First-principles data

the La$_{2}$SiO$_{5}$(10$\bar{1}$)/Ca$_{2}$Si(001) interface was studied in r2SCAN+rVV10, where its work of separation W$_{sep}$ equals 1.09 J m⁻², its shortest nearest-neighbor distance across the interface equals 2.27 Å and its interface dipole potential equals -0.15 eV.

Within r2SCAN+rVV10, the Nb(110)/ThO$_{2}$(111) interface is found to have a metal–substrate distance of 1.58 Å.

an Ag(110) contact to 1L-BiOCl was studied in r2SCAN+rVV10 with HSE06 band edges (remark: this method failed a lab check: a barrier's change between two contacts, against spectra), where its barrier height Φ$_{Bp}$ equals 3.947 eV.

Within r2SCAN+rVV10, the SiC(110) (F$\bar{4}$3m)/PbF$_{2}$(110) interface is found to have a work of separation W$_{sep}$ of 2.25 J m⁻², a shortest nearest-neighbor distance across the interface of 1.71 Å and an interface dipole potential of 2.71 eV.

Within r2SCAN+rVV10, the Zr$_{3}$GeO$_{8}$(001)/Ba$_{2}$ZnSb$_{2}$(010) interface is found to have a work of separation W$_{sep}$ of 0.82 J m⁻², a shortest nearest-neighbor distance across the interface of 2.73 Å and an interface dipole potential of 1.20 eV.

Within HSE06 + SOC, Zn$_{0.5}$Cd$_{0.5}$S$_{0.8125}$Te$_{0.1875}$/GaAs$_{0.1875}$P$_{0.375}$Sb$_{0.4375}$ grown on Ge(110) (remark: this method failed a lab check: barrier for electrons) is found to have a ΔE$_{c}$ (second layer relative to the first layer) of 0.415 eV.

the CuMnAs(001)/Bi$_{2}$OS$_{2}$(001) interface was studied in r2SCAN+rVV10 (remark: this method failed a lab check: work of separation), where its work of separation W$_{sep}$ equals 1.42 J m⁻².

Im-3m W(110) on Pmmn Cu3Al(100) was studied in r2SCAN+rVV10, where its work of separation W$_{sep}$ equals 4.14 J m⁻², its shortest nearest-neighbor distance across the interface equals 2.49 Å and its interfacial contact potential equals 0.14 eV.

In0.5Al0.5Sb/InAs0.5625Sb0.4375 on In0.5Al0.5Sb(110) was studied in HSE06 + SOC (remark: a layer has next to no gap), where its ΔE$_{c}$ (second layer relative to the first layer) equals -1.127 eV, its ΔE$_{v}$ (first layer relative to the second layer) equals 0.032 eV, its theoretical energy gap of the first layer equals 0.999 eV and its theoretical energy gap of the second layer equals -0.097 eV.

Within r2SCAN+rVV10, Fm-3m ScSe(100) on Pnma NdScO3(001) is found to have a shortest nearest-neighbor distance across the interface of 1.96 Å and an interface dipole potential of 0.39 eV.

the BaAu$_{2}$O$_{4}$(112)/Ca$_{3}$AsN(100) interface was studied in r2SCAN+rVV10, where its work of separation W$_{sep}$ equals 2.85 J m⁻², its shortest nearest-neighbor distance across the interface equals 1.86 Å and its interface dipole potential equals 3.35 eV.

Within DFT (r2SCAN), RhPb$_{2}$ on 4H-SiC(0001) is found to have an areal energy density of the interface of 1.14 J m⁻².

Within r2SCAN+rVV10, Ag(111) on TaB(111) (CrB structure) is found to have a work of separation W$_{sep}$ of 2.47 J m⁻², an adhesion energy W$_{ad}$ (capped at twice the metal's surface energy) of 2.47 J m⁻², a contact angle of 6 ° and a metal–substrate distance of 2.19 Å.

the VP(10$\bar{1}$0)/FeAl$_{6}$(001) interface was studied in r2SCAN+rVV10, where its work of separation W$_{sep}$ equals 2.50 J m⁻², its shortest nearest-neighbor distance across the interface equals 2.23 Å and its interfacial contact potential equals 0.68 eV.

Within r2SCAN with HSE06 band edges, α-FeSi$_{2}$ on AlN(000$\bar{1}$) (remark: this method failed its lab check) is found to have a barrier height Φ$_{Bn}$ of 0.51 eV and a barrier height Φ$_{Bp}$ of 5.10 eV.

Within r2SCAN with HSE06 band edges, NbPt2 on GaAs(001) (remark: this method failed its lab check) is found to have a barrier height Φ$_{Bn}$ of 0.60 eV and a barrier height Φ$_{Bp}$ of 0.63 eV.